In-Zn-O in the amorphous phase (In:Zn at. ratio 5:1), O atom (bonded to 2 In and 2 Zn at 1.97 to 2.28 Å), defect-free quenched configuration #4 | r2SCAN with semicore states (remark: such values missed their lab check; a learned potential made the glass; the sign means little, as η is near 1) | ¹⁷O C_Q: -3.08 MHz
reaction Ru(CH2CHCHCH2)(PhEt)* → Ru(cyclo[C(CH2CH2)CHCHCHCHCH])(CH2CHCHCH2)* + H* on Ru(10-15) precovered with 11.8 H per nm², 1.69 nm² cell, PhEt: ethylbenzene | harmonic transition-state theory on r2SCAN+rVV10//rev-vdW-DF2 (remark: the same calculation in rev-vdW-DF2 missed its lab check on clean surfaces' barriers; may be too fast, as any rise to the separated fragments isn't counted) | decadic logarithm of the reactive sticking coefficient at 300 °C in the absence of blocking by the layer: 0.0
amorphous InGaZnO4 generated with a cooling rate of 270 K/ps, In atom (neighbours O at 2.14, 2.16, 2.25 and 2.27 Å; nearest metal Ga at 3.06 Å; 2.02 Å from the defect) with the most spin in its sphere at an O vacancy with one H 3.7 Å away (charge 0; as H on metal; the missing O was bonded to 2 In and 1 Ga; the metals nearest to the vacant site are In at 2.0 Å, Zn at 2.2 Å, Zn at 2.6 Å, Zn at 2.7 Å and Ga at 2.9 Å) | LAK on r2SCAN geometries (remark: a learned potential made the glass; it may ionize in a larger cell) | spin-up minus spin-down s-electron count in the atomic PAW sphere: 0.199 electrons | n_p↑ − n_p↓ within the atomic PAW sphere: 0.070 electrons | n_d↑ − n_d↓ in the atom's PAW sphere: -0.003 electrons
Ga_Hf defect near the interface between amorphous HfO2 and the amorphous InGaZn4O7 beneath it, at a depth of 2.1 Å in amorphous HfO2 from interface 2, 8-fold coordinated by O | HISS (remark: one site in one model; a metastable level in HSE06; the same calculation in HSE06 missed its lab check) | E(0/-1) − E_V, with E_V of amorphous InGaZn4O7: 1.68 eV
gaseous CF3CH2CH3, name: 1,1,1-trifluoropropane | binary-encounter-Bethe (BEB) theory on G0W0 levels//ωB97X-D3(BJ) (remark: not checked against measurements) | peak position of the electron-impact ionization cross section: 99 eV
rutile O2Sn, Co_{Sn}, charge -1, spin 2, about D2h symmetry, nucleus: Sn with 6 O at 2.04 to 2.09 Å, 3.15 Å from the atom with the most spin, mean of 2 alike | HSE06 (remark: the isotropic part lacks core polarization) | tin-119 hyperfine tensor eigenvalue with the smallest absolute value: 36.4 MHz | A(¹¹⁹Sn) principal value (middle in magnitude): 36.8 MHz | A(¹¹⁹Sn) principal value (largest in magnitude): 38.3 MHz
amorphous In-Ga oxide (In:Ga = 2:1), In atom (bonded to 5 O; to 6 O without the defect; 2.52 Å from the defect) at an O vacancy holding two H (charge +2; as one H on metal and a hydroxyl; the missing O was bonded to 4 In; nearest metals In at 2.1 Å, In at 2.2 Å, In at 2.5 Å, In at 2.6 Å and Ga at 3.6 Å) | HSE06 on r2SCAN geometries (remark: such values missed their lab check, which had only other elements; a learned potential made the glass) | ¹¹⁵In quadrupolar coupling constant C_Q: 368 MHz
α-cristobalite SiO2(101) with 4.9 single silanols per nm², band of the bend of OH bonded to Hf and Ta (mixed with the Hf-O stretch of O bonded to Hf and Ta; the lower in wavenumber of 2 such; one mode per cell) at the reacting site after the step Ta-O-H* + HfCl4 → Ta-O-HfCl3* + HCl (earlier: TaCl5 binds at O-H and loses Cl as HCl, then H2O replaces the grafted group's Cl with OH, releasing HCl (four times)), 1.6 nm² cell | r2SCAN+rVV10 (remark: not checked against measurements; the product may have lower forms) | infrared intensity per cell for polarization perpendicular to the surface: 23 km/mol
In-Zn-O in the amorphous phase (In:Zn at. ratio 1:1), O atom (neighbours Zn at 1.93 Å (which has 4 O), Zn at 1.95 Å (4 O), Zn at 2.17 Å (4 O), In at 2.20 Å (5 O); 2.61 Å from the defect) at an O vacancy (charge +2; the missing O was bonded to 1 In and 3 Zn; nearest metals In at 1.9 Å, Zn at 2.2 Å, Zn at 2.6 Å, Zn at 3.0 Å and Zn at 3.3 Å) | LAK on r2SCAN geometries (remark: such values missed their lab check; a learned potential made the glass; includes a lasting rearrangement of the glass) | ¹⁷O C_Q: -3.36 MHz | quadrupolar asymmetry: 0.42
β-N4Si3 (P63/m, No. 176), O_{N}-v_{N}, N sites: CN = 3 to Si, d_avg = 1.73 Å, and CN = 3 to Si, d_avg = 1.74 Å, M = 0 μB (q = +2), 1 μB (q = +1), metastable at q = +1 | HSE06 (remark: one charge is never the lowest (negative U); the pair isn't bound at some charges; such energies were too low in their lab check) | vertical emission energy for radiative capture of an electron by the defect in charge state +2: 1.76 eV | vertical defect-to-conduction-band transition energy, initial charge +1: 3.59 eV | classical (Franck-Condon) emission energy for radiative hole capture at charge +1: 2.18 eV | vertical valence-band-to-defect transition energy, initial charge +2: 4.01 eV
Mg on the Sc sublattice at the Σ5 (310)[001] symmetric tilt GB of Cu3Au-type Al3Sc, solute coverage of one atom per 1.06 nm² | PBEsol (remark: not checked against measurements) | lowest segregation energy, referenced to a substitutional site in bulk Al3Sc (negative values favour segregation): -1.03 eV
amorphous Al2O3 bearing 7.2 fluorine atoms per square nanometer, surface Al atom (bonded to 2 F and O, and to F of the adsorbate; level with the adsorbate-free surface's top heavy atom) beside reacted CF2 (split into CF (on Al and O) and F (on Al)), coverage = 0.90/nm2 | PBEsol ΔSCF on r2SCAN+rVV10 geometries (remark: its lab check passed, but had no case like this; one small patch, and a learned potential made the glass; the surface is metastable, as it has a lower form; other products may be lower) | Al 2p3/2 binding energy shift relative to the substrate peak: 0.13 eV
tungsten carbide (WC) (P-6m2, No. 187), vanadium diffusion via vacancies, substituting for W, as a complex with a vacant W site | optB86b-vdW on r2SCAN geometries (remark: not checked against measurements) | impurity–vacancy binding energy (positive if attractive): 0.13 eV
Si(001)-2×1 with all other surface sites capped by H, band of the antisymmetric Ge-H stretch of GeH3 bonded to Ge (2 modes per cell) at the reacting site after the step Ge2H6(g) → Ge2H5* + H* (at the two atoms of one dimer (bare Ge and bare Ge)), simulation cell of 2.4 nm² | rev-vdW-DF2 (remark: the product may have lower forms) | ω_harm (intensity-weighted mean): 2072 1/cm
one Mn adatom at the A step of Os(0001), the step with a square microfacet | transition-state theory on PBEsol with r2SCAN+rVV10's prefactor (remark: the same calculation in r2SCAN+rVV10 missed its lab check on barriers) | terrace diffusion hop rate per path at 25 °C: 2.2e+08 s⁻¹ | terrace diffusion hop rate per path at 100 °C: 1.4e+09 s⁻¹ | terrace diffusion hop rate per path at 250 °C: 1.2e+10 s⁻¹ | terrace diffusion hop rate per path at 400 °C: 3.9e+10 s⁻¹
amorphous In-Zn oxide (In:Zn = 1:5), O atom (bonded to 4 Zn; 2.97 Å from the defect) at an O vacancy (charge 0; the missing O was bonded to 4 Zn; nearest metals Zn at 1.7 Å, Zn at 1.7 Å, Zn at 1.8 Å, Zn at 2.4 Å and Zn at 3.2 Å) | r2SCAN (remark: such values missed their lab check; a learned potential made the glass) | ¹⁷O C_Q: -1.43 MHz | quadrupolar asymmetry: 0.70
diamond (C), Si_{C}-v_{C}, defect charge 0, electronic spin 1, close to trigonal D_3d symmetry | HSE06 (remark: such values missed their lab check; not corrected for spin contamination) | ZFS parameter D (spin-spin only): 949 MHz | magnitude of the zero-field splitting parameter E (spin-spin contribution only): 0.00 MHz
non-crystalline In–Ga–Zn oxide with [In]:[Ga]:[Zn] = 1:3:6, O atom (bonded to 1 In, 1 Ga and 2 Zn; 3.04 Å from the defect) at an O vacancy holding two H (charge 0; as two H on metals; the missing O was bonded to 1 Ga and 3 Zn; nearest metals Ga at 1.6 Å, Zn at 2.1 Å, Zn at 2.2 Å, Zn at 2.7 Å and Zn at 3.4 Å) | LAK on r2SCAN geometries (remark: such values missed their lab check; a learned potential made the glass; the sign means little, as η is near 1) | ¹⁷O C_Q: -2.47 MHz
the reaction N2O* → N2* + O* on Pt(111) | optB88-vdW//rev-vdW-DF2 (remark: the same calculation in rev-vdW-DF2 missed its lab check) | transition-state energy relative to the adsorbed reactant: 0.39 eV | transition-state energy relative to the gas-phase reactant: 0.17 eV
ferroelectric orthorhombic (Pca2_1) Hf0.5Zr0.5O2(111) sandwiched between short-circuited Ir(111) electrodes, 6 cation planes thick, ordered alloy, fcc Ir strained to fit the film, abrupt single-domain model, polarization counted from cubic fluorite, with 1/2 O removed and 1/2 N added for each outermost cation at its top interface, polarized away from the top interface | RPBE on r2SCAN+rVV10 geometries (remark: not checked against measurements) | E_z in the film (+z along the out-of-plane polarization): 1.9 MV/cm
the reaction CHCHC* → CHC* + CH* on Al-terminated Ni2Al3(10-11) | harmonic transition-state theory on r2SCAN+rVV10//rev-vdW-DF2 (remark: the same calculation in rev-vdW-DF2 missed its lab check on barriers; a much lower path may exist) | log10 of the rate constant of the forward reaction in s⁻¹ at 200 °C: -1.5 | log10 of the rate constant of the forward reaction in s⁻¹ at 300 °C: 1.0 | log10 of the rate constant of the forward reaction in s⁻¹ at 400 °C: 2.8 | common logarithm of the rate constant of the back reaction in s⁻¹ per site, at 300 °C and unit coverages: -4.2
hafnium oxide (HfO2) (Pca21, No. 29), F_{O}-Ti_{Hf}, charge +2, spin 1/2, on the O site with 3 Hf at a mean 2.10 Å, about C1 symmetry, nucleus: Hf with 7 O at 2.02 to 2.33 Å, 2.33 Å from the atom with the most spin | DD-PBE0 on HSE06 geometries (remark: the electron may be partly the host's own) | integrated spin magnetization in the atom's Voronoi volume: -0.004 electrons
inward diffusion of S at the Si/Ti-terminated Ti5Si3(0001) surface, 2.1 S atoms/nm², from its most stable site on the surface to that up to 2.15 Å deep | RPBE + harmonic transition-state theory on rescaled rev-vdW-DF2 geometries and vibrations (remark: not checked against measurements) | log₁₀ rate constant (s⁻¹) at 200 °C: -19.5 | log₁₀ rate constant (s⁻¹) at 300 °C: -13.9 | log₁₀ rate constant (s⁻¹) at 400 °C: -10.0
titanium silicide (TiSi2) (Cmcm, No. 63), Zn_{Ti} | optB86b-vdW on r2SCAN geometries (remark: not checked against measurements) | solution energy of Zn relative to bulk Zn and bulk Ti: 4.08 eV
calcium fluoride (CaF2) (Fm-3m, No. 225), Ag_{i} | G₀W₀@r2SCAN + r2SCAN relaxation energies (remark: a lower state may be missing; the guest may have taken a host atom's site; less sure for a partly filled d or f shell; the host's gap may be too narrow; not converged with the cell's size; not checked against measurements) | E(+/-) - E_VBM: 8.87 eV
Cu (Fm-3m, No. 225), pair of substitutional Ni and P atoms on the Cu sublattice, 108-atom host supercell | RPBE on rescaled r2SCAN geometries (remark: the same calculation in r2SCAN missed its lab check on indium's pairs in Cu and Ag) | E_bind for the most energetically favourable geometry found (positive if bound): 0.133 eV
non-crystalline In–Ga–Zn oxide with [In]:[Ga]:[Zn] = 1:2:1, O atom (bonded to 2 In, 1 Ga and 1 Zn at 1.92 to 2.27 Å), defect-free quenched configuration #5 | LAK on r2SCAN geometries (remark: such values missed their lab check; a learned potential made the glass) | ¹⁷O C_Q: -2.54 MHz
(Y, Nb):HfO2, antipolar orthorhombic Pbca, Y/(all cations) = 6.25%, Nb/(all cations) = 6.25%, film constrained in plane to the (001) net of the polar phase, biaxially strained by -2%, own lowest-energy orientation, alloy modeled by one Hf28Y2Nb2O64 SQS | PBEsol (remark: not checked against measurements) | energy relative to the polar o-phase (Pca2_1) film: -43.4 meV per formula unit
reaction of SiHI(CH3)2 with HI to form SiHI2CH3 and CH4 in the gas phase | ωB97X-D3(BJ) | length of the newly formed Si–I bond in the first product: 2.42 angstrom | Mayer bond index for the Si-I bond formed in the first product: 1.16 | Hirshfeld atomic charge of silicon in product 1: 0.27 e | r(H–C) for the bond formed in the second product: 1.10 angstrom | MBO(H–C) for the new bond in the second product: 1.00
ordered Hf0.5Zr0.5O2 (Pc, No. 7), Sr_{Hf}-Sr_{Hf}, polar orthorhombic phase, Hf and Zr in alternate (001) planes, charge -1, spin 1/2, about C1 symmetry, nucleus: Zr with 7 O at 2.03 to 2.38 Å, 2.11 Å from the atom with the most spin | DD-PBE0 on HSE06 geometries (remark: this charge is never the stable one; the sign means little, as η is near 1) | ⁹¹Zr quadrupole coupling constant C_Q: -21.9 MHz
H_O (one H on an O site) in amorphous In-Ga-Sn oxide with In:Ga:Sn = 4:1:1, E_F at the CBM, chemical potentials referenced to ½O2 and ½H2 | HSE06 (relaxed in HSE06) (remark: a learned potential made the glass; not checked against measurements; some of its traps are shallow in r2SCAN, and may ionise in a larger cell; at some sites another trap is over 1 eV lower) | formation energy spread (1σ) over sites at charge -1: 0.56 eV
the gas-phase protolysis Sn(CH3)4 + N2H4 → Sn(NH2NH)(CH3)3 + CH4 | ωB97X-D3(BJ) | length of the newly formed Sn–N bond in the first product: 2.04 angstrom | Mayer bond index for the Sn-N bond formed in the first product: 0.89 | Hirshfeld atomic charge of tin in product 1: 0.56 e | r(H–C) for the bond formed in the second product: 1.10 angstrom | MBO(H–C) for the new bond in the second product: 1.00